{"formula": "Al₅P₂As₂Sb", "sg": "Imm2, #44", "case": "tin on the phosphorus site (Sn_P) (site 1 of 2), 1 out of 6", "xc": "DFT-HSE06", "remark": "doubtful", "net spin moment of the cell [μB]": 0.000, "largest spin moment on one atom [μB]": 0.000}
{"formula": "NaO", "sg": "P31m, #157", "case": "phosphorus on the oxygen site (P_O) (site 1 of 2), 1 out of 18", "xc": "DFT-PBEsol", "net spin moment of the cell [μB]": 1, "largest spin moment on one atom [μB]": 0.156}
{"formula": "BAs", "sg": "I4̄m2, #119", "case": "neutral boron vacancy defect (Vac_B), 32-atom simulation cell, -0.8% equibiaxial strain parallel to (001)", "xc": "DFT-PBEsol", "remark": "doubtful: the moment doesn't fit the electron count, so bands are partly filled on this k-mesh", "net spin moment of the cell [μB]": 1.343, "largest spin moment on one atom [μB]": 0.112}
{"formula": "Sr2FeO3F", "sg": "P4/nmm", "case": "N substituting for O (next to 1 Fe), 16.7% N", "xc": "HSE03", "net spin moment of the cell [μB]": 9, "largest spin moment on one atom [μB]": 4.163}
{"formula": "Ga2AlPAs2", "sg": "P3m1", "case": "Sn substituting for As (next to 4 Ga), 1 in 8", "xc": "DFT-PBEsol", "remark": "doubtful: the moment doesn't fit the electron count, so bands are partly filled on this k-mesh", "net spin moment of the cell [μB]": 0.539, "largest spin moment on one atom [μB]": 0.158}
{"formula": "InGaAlP₃", "sg": "P3m1, #156", "case": "neutral phosphorus vacancy defect (Vac_P) (next to 3 Al and 1 Ga), 36-atom simulation cell", "xc": "DFT-PBE", "remark": "doubtful", "net spin moment of the cell [μB]": 0.334, "largest spin moment on one atom [μB]": 0.022}
{"formula": "Li₂MgMn₃O₈", "sg": "R3̄m, #166", "case": "neutral manganese-on-lithium antisite defect (Mn_Li), 28-atom simulation cell", "xc": "DFT-PBE", "net spin moment of the cell [μB]": 22}
{"formula": "MnFe₂Al", "sg": "Immm, #71", "case": "gallium on the aluminum site (Ga_Al), in-plane biaxial strain of +0.75%, (100) orientation (pseudocubic {110}), 1-in-8 substitution", "xc": "optB88-vdW", "net spin moment of the cell [μB]": 0.014, "largest spin moment on one atom [μB]": 2.137}
{"formula": "CdCr₂Se₄", "sg": "I4₁/amd, #141", "case": "iron on the cadmium site (Fe_Cd), 1 out of 4", "xc": "DFT-r2SCAN", "net spin moment of the cell [μB]": 28, "largest spin moment on one atom [μB]": 3.385}
{"formula": "Pb₂SnI₆", "sg": "P3̄m1, #164", "case": "neutral copper interstitial (Cuᵢ), 36-atom simulation cell", "xc": "DFT-PBEsol", "remark": "doubtful: the moment doesn't fit the electron count, so bands are partly filled on this k-mesh", "net spin moment of the cell [μB]": 0.567, "largest spin moment on one atom [μB]": 0.132}
{"formula": "InGaMgO₄", "sg": "R3m, #160", "case": "cadmium on the indium site (Cd_In), 1 out of 4", "xc": "r2SCAN+rVV10", "net spin moment of the cell [μB]": 1, "largest spin moment on one atom [μB]": 0.171}
{"formula": "HfSnSi₂O₈", "sg": "I4̄m2, #119", "case": "vanadium on the tin site, 1 out of 4", "xc": "DFT-PBE", "net spin moment of the cell [μB]": 1, "largest spin moment on one atom [μB]": 0.890}
{"formula": "HfZrTi₂O₈", "sg": "C222, #21", "case": "neutral oxygen vacancy defect (Vac_O) (next to 2 Ti and 1 Zr), 36-atom simulation cell", "xc": "DFT-r2SCAN", "remark": "doubtful", "net spin moment of the cell [μB]": 2}
{"formula": "SrCaOsH₆", "sg": "F4̄3m, #216", "case": "rhenium on the osmium site (Re_Os), 1 out of 4", "xc": "mBJ", "net spin moment of the cell [μB]": 1, "largest spin moment on one atom [μB]": 0.891}
{"formula": "Ga₅PAs₄", "sg": "Cm, #8", "case": "neutral arsenic vacancy defect (Vac_As) (site 1 of 4), 30-atom simulation cell", "xc": "DFT-PBEsol", "remark": "doubtful", "net spin moment of the cell [μB]": 0.231, "largest spin moment on one atom [μB]": 0.026}
{"formula": "InGa₃SeS₃", "sg": "P3m1, #156", "case": "arsenic on the selenium site (As_Se), 1 out of 4", "xc": "DFT (LDA)", "remark": "doubtful", "net spin moment of the cell [μB]": 0.335, "largest spin moment on one atom [μB]": 0.078}
{"formula": "LiInTi2O6", "sg": "R3", "case": "Sn substituting for In, 1 in 4", "xc": "DFT-PBEsol", "net spin moment of the cell [μB]": 0.930, "largest spin moment on one atom [μB]": 0.181}
{"formula": "Na₂TaNbO₆", "sg": "C2, #5", "case": "neutral interstitial niobium (Nbᵢ), 30-atom simulation cell", "xc": "DFT-PBEsol", "net spin moment of the cell [μB]": 1, "largest spin moment on one atom [μB]": 0.540}
{"formula": "Sc3InN4", "sg": "Fmmm", "case": "C substituting for N (site 2 of 3), 1 in 16", "xc": "DFT-PBE", "remark": "doubtful", "net spin moment of the cell [μB]": 0.185, "largest spin moment on one atom [μB]": 0.067}
{"formula": "NaCu₃TiSe₄", "sg": "P4̄3m, #215", "case": "cadmium on the sodium site (Cd_Na), 1 out of 4", "xc": "DFT-PBE", "net spin moment of the cell [μB]": 0.999, "largest spin moment on one atom [μB]": 0.155}
{"formula": "MnZnO₂", "sg": "P1, #1", "case": "neutral zinc vacancy defect (Vac_Zn) (site 1 of 2), 32-atom simulation cell", "xc": "DFT-r2SCAN", "net spin moment of the cell [μB]": 1.946, "largest spin moment on one atom [μB]": 3.941}
{"formula": "MgZnO2", "sg": "Pmc21", "case": "Ag substituting for Zn, 1 in 8", "xc": "DFT-r2SCAN", "net spin moment of the cell [μB]": 1, "largest spin moment on one atom [μB]": 0.327}
{"formula": "LT-TiPtGe", "case": "indium on the germanium site (In_Ge), 1 out of 8", "xc": "DFT-PBE", "remark": "doubtful", "net spin moment of the cell [μB]": 0.395, "largest spin moment on one atom [μB]": 0.067}
{"formula": "Ba₂Li₂CS", "sg": "P6̄m2, #187", "case": "neutral carbon vacancy defect (Vac_C), 24-atom simulation cell", "xc": "DFT-PBEsol", "remark": "doubtful: the moment doesn't fit the electron count, so bands are partly filled on this k-mesh", "net spin moment of the cell [μB]": 1.435, "largest spin moment on one atom [μB]": 0.026}
{"formula": "Ge₃Si₃N₈", "sg": "P6̄, #174", "case": "neutral germanium vacancy defect (Vac_Ge), 28-atom simulation cell", "xc": "RPBE", "net spin moment of the cell [μB]": 3.999, "largest spin moment on one atom [μB]": 0.847}
{"formula": "YAlO₃", "sg": "R3̄c, #167", "case": "cadmium on the aluminum site (Cd_Al), doped with 25% cadmium", "xc": "revPBE", "net spin moment of the cell [μB]": 1, "largest spin moment on one atom [μB]": 0.114}
{"formula": "ZnSiN2", "sg": "P3m1", "case": "neutral Cu interstitial, 36-atom cell", "xc": "DFT-PBEsol", "net spin moment of the cell [μB]": 1, "largest spin moment on one atom [μB]": 0.229}
{"formula": "GeSi₃", "sg": "R3, #146", "case": "neutral silicon vacancy defect (Vac_Si) (site 3 of 5), 24-atom simulation cell", "xc": "DFT-PBE", "remark": "doubtful: the moment doesn't fit the electron count, so bands are partly filled on this k-mesh", "net spin moment of the cell [μB]": 0.690, "largest spin moment on one atom [μB]": 0.144}
{"formula": "B3 TiC", "case": "arsenic on the carbon site (As_C), 1 out of 16", "xc": "WC", "remark": "doubtful", "net spin moment of the cell [μB]": 0.483, "largest spin moment on one atom [μB]": 0.022}
{"formula": "Ga₃PAs₂", "sg": "P3m1, #156", "case": "germanium on the phosphorus site (Ge_P) (site 1 of 2), 1 out of 6", "xc": "DFT-PBEsol", "remark": "doubtful", "net spin moment of the cell [μB]": 0.170, "largest spin moment on one atom [μB]": 0.014}
{"formula": "NaI", "sg": "Fm-3m", "case": "neutral I vacancy, 32-atom cell", "xc": "PBE+D3(BJ)", "net spin moment of the cell [μB]": 1, "largest spin moment on one atom [μB]": 0.022}
{"formula": "MgZn₂O₃", "sg": "P6₃mc, #186", "case": "manganese on the zinc site (Mn_Zn) (site 2 of 2), 1 out of 12", "xc": "DFT-PBE", "net spin moment of the cell [μB]": 4.999, "largest spin moment on one atom [μB]": 4.340}